Computed values

HfNbSi in P4/nmm by DFT (r2SCAN) (remark: metallic, and in good metals electrons carry most of the heat) → bulk over shear modulus 3.19, longitudinal sound speed 5.02 km/s, transverse sound speed 2.36 km/s, mean sound speed 2.66 km/s, Debye temperature 303 K, minimum lattice thermal conductivity 0.80 W/(m K)
BrGeLaMg in R$\bar{3}$m, No. 166 by r²SCAN+rVV10 → bulk over shear modulus 1.50, longitudinal sound speed 3.64 km/s, transverse sound speed 2.16 km/s, mean sound speed 2.39 km/s, Debye temperature 233 K, minimum lattice thermal conductivity 0.47 W/(m K)
CCr$_{2}$V in Cmcm, No. 63 by DFT (r2SCAN) (remark: metallic, and in good metals electrons carry most of the heat) → bulk over shear modulus 1.91, longitudinal sound speed 8.53 km/s, transverse sound speed 4.74 km/s, mean sound speed 5.27 km/s, Debye temperature 732 K, minimum lattice thermal conductivity 2.2 W/(m K)
I$_{2}$O$_{7}$Ti in Cmc2$_{1}$, No. 36 by r²SCAN+rVV10 → bulk over shear modulus 0.97, longitudinal sound speed 4.56 km/s, transverse sound speed 3.00 km/s, mean sound speed 3.29 km/s, Debye temperature 399 K, minimum lattice thermal conductivity 0.98 W/(m K)
In$_{4}$Pt$_{2}$Y$_{5}$ in Pbam, No. 55 by DFT (r2SCAN) (remark: metallic, and in good metals electrons carry most of the heat) → bulk over shear modulus 1.89, longitudinal sound speed 4.03 km/s, transverse sound speed 2.24 km/s, mean sound speed 2.50 km/s, Debye temperature 256 K, minimum lattice thermal conductivity 0.56 W/(m K)
Mg$_{2}$MnPt$_{9}$ in P4/mmm, No. 123 by DFT (r2SCAN) (remark: metallic, and in good metals electrons carry most of the heat) → bulk over shear modulus 2.43, longitudinal sound speed 4.39 km/s, transverse sound speed 2.26 km/s, mean sound speed 2.53 km/s, Debye temperature 305 K, minimum lattice thermal conductivity 0.81 W/(m K)
Ag$_{3}$Y$_{4}$Zn in P4/mmm, No. 123 by DFT (r2SCAN) (remark: metallic, and in good metals electrons carry most of the heat) → bulk over shear modulus 2.17, longitudinal sound speed 4.16 km/s, transverse sound speed 2.22 km/s, mean sound speed 2.49 km/s, Debye temperature 258 K, minimum lattice thermal conductivity 0.58 W/(m K)
LaRh$_{2}$Sn in P6$_{3}$/mmc, No. 194 by DFT (r2SCAN) (remark: metallic, and in good metals electrons carry most of the heat) → bulk over shear modulus 2.79, longitudinal sound speed 3.84 km/s, transverse sound speed 1.89 km/s, mean sound speed 2.12 km/s, Debye temperature 229 K, minimum lattice thermal conductivity 0.55 W/(m K)
Mg$_{2}$PRh in Amm2, No. 38 by DFT (r2SCAN) (remark: metallic, and in good metals electrons carry most of the heat) → bulk over shear modulus 3.11, longitudinal sound speed 5.20 km/s, transverse sound speed 2.47 km/s, mean sound speed 2.78 km/s, Debye temperature 321 K, minimum lattice thermal conductivity 0.85 W/(m K)
CaLa$_{3}$Mg in C2/m, No. 12 by DFT (r2SCAN) (remark: metallic, and in good metals electrons carry most of the heat) → bulk over shear modulus 1.71, longitudinal sound speed 3.01 km/s, transverse sound speed 1.72 km/s, mean sound speed 1.92 km/s, Debye temperature 173 K, minimum lattice thermal conductivity 0.33 W/(m K)
gold difluoride (AuF$_{2}$) in Cmce, No. 64 by r²SCAN+rVV10 → bulk over shear modulus 3.53, longitudinal sound speed 2.85 km/s, transverse sound speed 1.29 km/s, mean sound speed 1.46 km/s, Debye temperature 177 K, minimum lattice thermal conductivity 0.50 W/(m K)
AlCZr$_{3}$ in Pm$\bar{3}$m, No. 221 by DFT (r2SCAN) (remark: metallic, and in good metals electrons carry most of the heat) → bulk over shear modulus 1.67, longitudinal sound speed 6.74 km/s, transverse sound speed 3.89 km/s, mean sound speed 4.31 km/s, Debye temperature 486 K, minimum lattice thermal conductivity 1.2 W/(m K)
L12 Tl$_{3}$Yb by DFT (r2SCAN) (remark: metallic, and in good metals electrons carry most of the heat) → bulk over shear modulus 2.55, longitudinal sound speed 2.26 km/s, transverse sound speed 1.15 km/s, mean sound speed 1.29 km/s, Debye temperature 127 K, minimum lattice thermal conductivity 0.28 W/(m K)
double perovskite Ca$_{2}$InO$_{6}$Ta by DFT (r2SCAN) → bulk over shear modulus 1.95, longitudinal sound speed 6.65 km/s, transverse sound speed 3.67 km/s, mean sound speed 4.09 km/s, Debye temperature 525 K, minimum lattice thermal conductivity 1.4 W/(m K)
IrSn$_{2}$Zr$_{6}$ in P$\bar{6}$2m, No. 189 by DFT (r2SCAN) (remark: metallic, and in good metals electrons carry most of the heat) → bulk over shear modulus 2.17, longitudinal sound speed 4.84 km/s, transverse sound speed 2.58 km/s, mean sound speed 2.89 km/s, Debye temperature 307 K, minimum lattice thermal conductivity 0.71 W/(m K)
Ir$_{2}$NiW in I4/mmm, No. 139 by DFT (r2SCAN) (remark: metallic, and in good metals electrons carry most of the heat) → bulk over shear modulus 2.12, longitudinal sound speed 5.36 km/s, transverse sound speed 2.89 km/s, mean sound speed 3.22 km/s, Debye temperature 401 K, minimum lattice thermal conductivity 1.1 W/(m K)
Li2TlPSe4 in I-42m by r²SCAN+rVV10 → bulk over shear modulus 2.17, longitudinal sound speed 3.16 km/s, transverse sound speed 1.69 km/s, mean sound speed 1.89 km/s, Debye temperature 194 K, minimum lattice thermal conductivity 0.43 W/(m K)
O$_{6}$PtTaZn in P4$_{2}$nm, No. 102 by DFT (r2SCAN) → bulk over shear modulus 2.87, longitudinal sound speed 5.80 km/s, transverse sound speed 2.83 km/s, mean sound speed 3.18 km/s, Debye temperature 423 K, minimum lattice thermal conductivity 1.3 W/(m K)
Co$_{2}$SiZr$_{2}$ in C2/c, No. 15 by DFT (r2SCAN) (remark: metallic, and in good metals electrons carry most of the heat) → bulk over shear modulus 3.50, longitudinal sound speed 5.71 km/s, transverse sound speed 2.60 km/s, mean sound speed 2.93 km/s, Debye temperature 351 K, minimum lattice thermal conductivity 0.99 W/(m K)
Al$_{4}$NiRh$_{2}$ in R$\bar{3}$m, No. 166 by DFT (r2SCAN) (remark: metallic, and in good metals electrons carry most of the heat) → bulk over shear modulus 2.01, longitudinal sound speed 6.66 km/s, transverse sound speed 3.64 km/s, mean sound speed 4.06 km/s, Debye temperature 499 K, minimum lattice thermal conductivity 1.3 W/(m K)
ScMnNi in Imma by DFT (r2SCAN) (remark: metallic, and in good metals electrons carry most of the heat) → bulk over shear modulus 1.69, longitudinal sound speed 5.82 km/s, transverse sound speed 3.34 km/s, mean sound speed 3.71 km/s, Debye temperature 448 K, minimum lattice thermal conductivity 1.1 W/(m K)
O$_{4}$SnV in Cmmm, No. 65 by r²SCAN+U → bulk over shear modulus 2.00, longitudinal sound speed 8.13 km/s, transverse sound speed 4.45 km/s, mean sound speed 4.96 km/s, Debye temperature 666 K, minimum lattice thermal conductivity 1.9 W/(m K)
copper germanium sulfide (Cu$_{2}$GeS$_{3}$) in Fdd2, No. 43 by DFT (r2SCAN) → bulk over shear modulus 2.24, longitudinal sound speed 5.41 km/s, transverse sound speed 2.86 km/s, mean sound speed 3.20 km/s, Debye temperature 361 K, minimum lattice thermal conductivity 0.89 W/(m K); vs experiment: Cu2GeS3 (Cc): Debye temperature = 254 K (300 K); Cu2GeS3 (high-temperature cubic, F-43m): longitudinal speed of sound = 5.66 km/s (polycrystal, ultrasonic)
C6H6IN in P32 by r²SCAN+rVV10 → bulk over shear modulus 2.27, longitudinal sound speed 2.80 km/s, transverse sound speed 1.47 km/s, mean sound speed 1.65 km/s, Debye temperature 218 K, minimum lattice thermal conductivity 0.63 W/(m K)